DFT results

compound & symmetry & case & functional & remark & result \\
\hline
Ga$_2$O$_3$ (amorphous) & - & Ga atom (bonded to 5 O; 3.52 Å from the defect) at interstitial H (charge -1; as H on metal; nearest metals Ga at 1.6 Å, Ga at 2.5 Å, Ga at 3.0 Å, Ga at 3.2 Å and Ga at 3.3 Å) & r²SCAN & such values missed their lab check; a learned potential made the glass; usually not the lowest form at this charge; includes a lasting rearrangement of the glass; the sign means little, as η is near 1 & nuclear quadrupole coupling constant C_Q of ⁷¹Ga 23.9 MHz; η$_Q$ 0.95 \\
gas-phase dissociation GeMe3(NiPr2)⁺ → GeMe2(NiPr2) + CH3⁺ & - & - & ωB97M-V//ωB97X-D3(BJ) & not checked against measurements & dissociation energy at 0 K 6.06 eV \\
CoCl$_2$(ads) → CoCl(ads) + Cl(ads) on Si-terminated CoSi$_2$(111) at an Cl precoverage of 9.0 nm⁻² & - & surface cell area 1.12 nm² & harmonic transition-state theory on optB88-vdW//rev-vdW-DF2 & the same calculation in rev-vdW-DF2 missed its lab check on clean surfaces' barriers; the surface itself rearranges; the layer rearranges into a higher form than its reference, and a lower one may exist; the saddle has no imaginary mode on a rigid slab; may include a further rebuilding of the surface; the saddle is mainly another motion than the bond's breaking & lg(k$_{rev}$/s⁻¹) at 300 °C, site-normalised, unit coverages 4.7 \\
silicon (100)-(2×1) surface with one NH$_2$ group and one hydrogen atom per dimer and the groups lined up on one side of the row & - & band of the antisymmetric Hf-N stretch of N bonded to two C and Hf (mixed with the rock of CH3 bonded to C; rock of CH3 bonded to N; one mode per cell) at the reacting site after the step N-H* + Hf(NEtMe)4 → N-Hf(NEtMe)3* + HNEtMe, cell area 1.2 nm² & rev-vdW-DF2 & not checked against measurements; the product may have lower forms & per-cell infrared absorption intensity for light polarized normal to the surface 3.8 km/mol \\
amorphous indium gallium zinc oxide with an atomic ratio of In:Ga:Zn = 4:1:1 & - & O atom (bonded to 4 In; to 3 In without the defect; 3.92 Å from the defect) at an O vacancy holding one H (charge +1; as H on metal; the missing O was bonded to 3 In; nearest metals In at 2.1 Å, In at 2.2 Å, In at 2.9 Å, In at 3.7 Å and In at 3.7 Å) & r²SCAN & such values missed their lab check; a learned potential made the glass & ¹⁷O QCC (C_Q) -1.72 MHz; η$_Q$ 0.83 \\
monoclinic HfO2 & P21/c & Si on Hf's site next to Si on Hf's site, charge +1, spin 1/2, about C1 symmetry & HSE06 & - & total hafnium spin population -0.02 electrons; total oxygen spin population 1.03 electrons; total silicon spin population -0.01 electrons \\
perovskite CaTiO3 with 1 La for Ca and 1 Li for Ca in 8 formula units & - & lowest arrangement found, stress-free, space group Pm, pseudocubic axes a ≤ b ≤ c & PBEsol & the same calculation in PBEsol on the r2SCAN+rVV10 structure missed its lab check & optical relative permittivity parallel to a 6.18; optical dielectric constant along the b axis 6.15; high-frequency dielectric constant along c 5.91 \\
reaction Ru(cymene)(tmm)* → Ru(cyclo[C(C(CH3)2)CHCHC(CH3)CHCH])(tmm)* + H* on Ru(0001) precovered with 1.9 tmm per nm² & - & 1.59 nm² cell, cymene: p-cymene, tmm: trimethylenemethane & RPBE//rev-vdW-DF2 & the barrier may be too high, as the path starts above the reactants' lowest state; it binds differently on the clean surface & transition-state destabilisation relative to the clean surface, both energies referenced to the gas (positive = less stable) 2.34 eV \\
extra Ir atom in OSG (SiCOH) in which one quarter of the bridges are CH$_2$ & - & net charge -1, Fermi energy at midgap, cell average over ground-state sites & r2SCAN+rVV10 on r2SCAN geometries & not checked against measurements; the glass is a bond-switching model & solution energy relative to bulk Ir 4.22 eV; E$_{sol}$ (ref. free Ir atom) -3.36 eV \\
2×1 reconstruction of the clean Ge(001) surface & - & reaction GeH3SiH3(g) → GeH2SiH3* + H* (dissociative adsorption) at neighbouring atoms of two dimers in one row (bare Ge and bare Ge), 2.56 nm² surface cell & r2SCAN+rVV10 & not checked against measurements & energy of adsorption before reaction, with negative values for bound states -0.61 eV; energy of reaction, from isolated reactants to product -1.64 eV \\
Al$_7$BN$_8$ & Cm & potassium interstitial defect, ordered phase of the alloy & r²SCAN & a lower state may be missing & unpaired electron number in the q = +1 state 0.0 \\
the gas-phase protolysis BCl(OCH3)2 + CH3OH → B(OCH3)3 + HCl & - & - & transition-state theory with Eckart tunneling on ωB97M-V//ωB97X-D3(BJ) & this method missed its lab check on rates & log10 k$_{HPL}$ at 100 °C (k in cm³/molecule/s) -18.4; log10 k$_{HPL}$ at 200 °C (k in cm³/molecule/s) -17.7; log10 k$_{HPL}$ at 300 °C (k in cm³/molecule/s) -17.1; log10 k$_{HPL}$ at 400 °C (k in cm³/molecule/s) -16.8 \\
zinc-blende-type AlN alloyed with Ga and La at cation fractions of 16.7% and 16.7%, respectively & - & 0 GPa, Al$_{32}$Ga$_8$La$_8$N$_{48}$ quasirandom supercell, single configuration & r2SCAN+rVV10 & not checked against measurements & a 4.574 Å \\
clean In$_{0.5}$Ga$_{0.5}$As(110) & - & surface Ga atom (bonded to 3 As, and to N of the adsorbate; 0.6 Å below the adsorbate-free surface's top heavy atom) beside intact adsorbed aniline, adsorbed at a surface density of 0.69 × 10¹⁴ per cm² & r2SCAN on r2SCAN+rVV10 geometries & the alloy is an ordered stand-in & Bader atomic charge q(Ga) in the electronic ground state 0.79 e; final-state Bader charge of Ga, including the core-hole charge 0.73 e \\
bare Mo(110) surface & - & band of the in-plane vibration of H bonded to three Mo (mixed with the up-and-down vibration of H bonded to three Mo; the 3rd highest in wavenumber of 3 such; 2 modes per cell) at the reacting site before the step SiH2* → SiH* + H* (earlier: SiH4 dissociates at its bond to H, then the fragment gives H to the face), cell area 1.1 nm² & PBEsol & such values missed their lab check in r2SCAN+rVV10 & harmonic freq. (intensity-weighted avg.) 796 cm⁻¹ \\
ordered Ga$_{0.5}$Al$_{0.5}$Sb & P$\bar{4}$m2 & aluminum-site lithium, ordered phase of the alloy & HSE06 & spin-orbit coupling matters here, and is left out; may be too deep & (1-/2-) defect level above the top of the valence band 0.43 eV; (1-/2-) defect level below the bottom of the conduction band 0.67 eV \\
orthorhombic Sb$_2$Se$_3$ & - & selenium-site chlorine, 4c Wyckoff site, 3 Sb neighbors, mean distance 2.76 Å & HSE06 & a lower state may be missing; this method missed its lab check & maximum stable charge state 1 e; minimum stable charge state -1 e \\
gas-phase oxidative addition Pt(CH3)2(cod) + HF → PtH(CH3)2(cod)F & - & cod: 1,5-cyclooctadiene & r2SCAN-D4//ωB97X-D3(BJ) & the same calculation in ωB97M-V missed its lab check on transition metals' reaction enthalpies; the path may end in a higher isomer of the product & heat of reaction ΔH at 298 K 31.2 kJ mol⁻¹ \\
the gas-phase protolysis Pt(CH3)Cl(CO)2 + HCl → PtCl2(CO)2 + CH4 & - & - & transition-state theory with Eckart tunneling on r2SCAN-D4//ωB97X-D3(BJ) & the same calculation in ωB97M-V missed its lab check on rates & log10 k$_{HPL}$ at 100 °C (k in cm³/molecule/s) -28.7; log10 k$_{HPL}$ at 200 °C (k in cm³/molecule/s) -25.4; log10 k$_{HPL}$ at 300 °C (k in cm³/molecule/s) -23.3; log10 k$_{HPL}$ at 400 °C (k in cm³/molecule/s) -21.7 \\
Al$_2$O$_3$/GaN(0001) stack & - & N atom (bonded to 3 Ga at 1.84 to 1.85 Å; 2.1 Å from the defect's centre; 6.1 Å into the GaN from the interface at the N face (000-1) of GaN) at a Ga vacancy (charge -3; 6.1 Å into the GaN from the interface at the Ga face (0001) of GaN) in a stack & r2SCAN ΔSCF on HSE06 geometries & atoms' shifts narrowly missed their lab check; one small model of the interface; the glass has partly ordered & change in the same atom's N 1s binding energy on introducing the defect -2.34 eV \\
GaN(10-10), with one NH2 on each top Ga and one H on each top N & - & C atom (in CO; bonded to O, and to N and Ga of the surface) of reacted CO (turned into CH2NO (with NH2 from the slab, on Ga)), coverage 1.01 per nm² & PBEsol ΔSCF on r2SCAN+rVV10 geometries & not checked against measurements; other products may be lower; less sure, as electrons probably drifted into a level that the hole pulls down & C 1s binding energy shift relative to C bonded to O in gas-phase CO -5.41 eV \\
AlH(CH$_3$)Cl* → AlH(CH$_3$)* + Cl* on η2-CuAl(001) (Al/Cu-terminated, axis convention b < c < a) & - & - & harmonic transition-state theory on RPBE//rev-vdW-DF2 & - & log10 of the forward rate constant in s⁻¹ at 200 °C 8.4; log10 of the forward rate constant in s⁻¹ at 300 °C 9.2; log10 of the forward rate constant in s⁻¹ at 400 °C 9.8; lg(k$_{rev}$/s⁻¹) at 300 °C, site-normalised, unit coverages 7.7; log10 of the reactive sticking coefficient at 300 °C 0.0 \\
amorphous oxide of Ga and Zn in the atomic ratio 5:1 & - & defect-free, melt-quenched sample 7 & r2SCAN ΔSCF & such values missed their lab check; a learned potential made the glass & change in the site-averaged binding-energy spacing ΔE$_B$(O 1s − Ga 2p) on going from crystalline β-Ga$_2$O$_3$ to the sample 0.01 eV; Δ(ΔBE) vs. crystalline ZnO (mean O 1s BE minus mean Zn 2p BE) -0.02 eV \\
O vacancy near the interface of SiO$_2$ on strain-relaxed Si$_{0.5}$Ge$_{0.5}$(001) & - & 3.1 Å from interface 1 in a-SiO$_2$, coordinated by 2 Si & TASK & one site in one model; one charge is only metastable; not converged with the cell's size; the same calculation in HSE06 missed its lab check & E$_t$ − E$_v$ (+2/+1), Si$_{0.5}$Ge$_{0.5}$ -0.99 eV; E$_t$ − E$_v$ (+2/0), Si$_{0.5}$Ge$_{0.5}$ -1.92 eV \\